Calculated properties

Calculations on Ge (#227) ((111)[11-2] shear with a fixed superimposed hydrostatic pressure of 8 GPa, other stresses relaxed to their hydrostatic values, stress and strain in excess of the hydrostatic preload) with r²SCAN yield a relative volume change at 1.4% shear strain of 0.0 %, a relative volume change at 3.5% shear strain of 0.0 %, a relative volume change at 7% shear strain of -0.1 %, a relative volume change at 10.5% shear strain of -0.2 %, a relative volume change at 14% shear strain of -0.4 % and a relative volume change at 17.5% shear strain of -0.7 %.
With HSE06 on r²SCAN geometries, we obtain for a Ga atom (bonded to 5 O; 3.36 Å from the defect) at an O vacancy (charge +2; the missing O was bonded to 2 Ga and 1 Zn; nearest metals Ga at 2.1 Å, Ga at 2.7 Å, Zn at 2.7 Å, Ga at 3.4 Å and Zn at 3.9 Å) in amorphous InGaZnO4 cooled from the melt at 270 K/ps (remark: such values missed their lab check; a learned potential made the glass) a ⁷¹Ga QCC (C_Q) of 10.7 MHz.
With r²SCAN+rVV10 on rescaled PBEsol geometries, we obtain for the (223) surface of NiSi2 (fluorite structure, unreconstructed, terrace ending in a whole Si-Ni-Si layer, vicinal to (111), third lowest-energy edge termination in PBEsol at midway chemical potentials, whose least coordinated atom is Ni with 4 neighbours, with 1 fewer Si atom per period than the crystal and its terraces would have) (remark: not checked against measurements) an E_surf (chemical potentials midway between the pure elements' limits) of 1.6 J/m².
Calculations on the gas-phase fragmentation of Sc(NH2) into atomic scandium and NH2 with r²SCAN-D4//ωB97X-D3(BJ) (remark: not checked against measurements) yield a BDE at 0 K of 3.80 eV.